First-principles data

Task: estimate the r2SCAN+rVV10 result for Zr2WSe7 (space group C2).
Answer: E_form -1.04 eV per atom

Task: estimate the r2SCAN+rVV10 result for As3MgNi4 (space group Imm2, no. 44).
Answer: E_form -0.38 eV per atom

Task: estimate the r²SCAN result for O4OsTb (space group P21/c, no. 14).
Answer: E_form -2.35 eV per atom

Q: What does r²SCAN give for AlLu2N5W (space group P4/nmm, no. 129) (treated as non-magnetic)?
A: The E_form is -1.31 eV per atom.

Task: estimate the r2SCAN+rVV10 result for ordered Mg0.5Zn0.5PtS2 (space group P-4m2, no. 115).
Answer: E_form -0.76 eV per atom

Task: estimate the r²SCAN result for BaZrNbSe5 (space group P-1).
Answer: E_form -1.55 eV per atom

Q: What does r²SCAN give for HfAl3Si (space group Pmma)?
A: The E_form is -0.30 eV per atom.

Q: What does r²SCAN give for BiGaZr5 (space group P-6, no. 174)?
A: The E_form is -0.41 eV per atom.

Q: What does r2SCAN+rVV10 give for P4PtSi2 (space group P2/m, no. 10)?
A: The E_form is -0.40 eV per atom.

Q: What does r2SCAN+rVV10 give for H4IrO4Th3 (space group P4/mmm, no. 123)?
A: The E_form is -2.29 eV per atom.

Task: estimate the r²SCAN result for Sc6MnNi (space group Pnma).
Answer: E_form -0.10 eV per atom

Task: estimate the r²SCAN result for As2CaFe2 (space group I4/mmm, no. 139).
Answer: E_form -0.58 eV per atom

Q: What does r²SCAN give for LuOsPd (space group Pnma)?
A: The E_form is -0.38 eV per atom.

Q: What does r2SCAN+U give for Ni3O5V (space group P-1, no. 2)?
A: The E_form is -1.62 eV per atom.

Task: estimate the r²SCAN result for GeIn2O2 (space group P-421m, no. 113).
Answer: E_form -1.23 eV per atom

Task: estimate the r2SCAN+U result for KCu2FeV2O9 (space group Cmcm).
Answer: E_form -1.84 eV per atom

Q: What does BEEF-vdW give for CaGe2Ir (space group Cmcm, no. 63)?
A: The E_form is -0.53 eV per atom.

Task: estimate the r2SCAN+rVV10 result for LiHg2FeTe4 (space group I-42m).
Answer: E_form -0.28 eV per atom

Q: What does r²SCAN give for BaBe6P2Si2 (space group C2/m, no. 12)?
A: The E_form is -0.18 eV per atom.

Task: estimate the r²SCAN result for ordered Mg0.5Zn0.5FeGe (space group P4/nmm, no. 129).
Answer: E_form -0.08 eV per atom

Task: estimate the r²SCAN result for Al4Ir5Mn3 (space group P4mm, no. 99).
Answer: E_form -0.78 eV per atom

Q: What does r²SCAN give for LiMgPdSn-type CoFeMnSi?
A: The E_form is -0.31 eV per atom.

Experiment gives Fe2O3 (haematite, R-3c) a formation enthalpy of -824.2 kJ/mol (298.15 K).
Q: What does r2SCAN+U give for Fe2O3 (space group Imma)?
A: The E_form is -1.62 eV per atom.

Q: What does r²SCAN give for O6SnSr2W (space group P21, no. 4)?
A: The E_form is -2.56 eV per atom.